DFT results

crystal  symmetry  system  theory  result
SrCdP2O7  P2_1/c  -  DFT (r2SCAN)  E_form -2.58 eV atom⁻¹
Pd5SbP  P4/mmm  (112)-oriented surface  RPBE  RPBE-calculated carbon adsorption energy ΔE_C* 3.50 eV; *CH3 adsorption energy ΔE from RPBE 1.10 eV; RPBE adsorption energy difference ΔE_C − ΔE_CH3 2.40 eV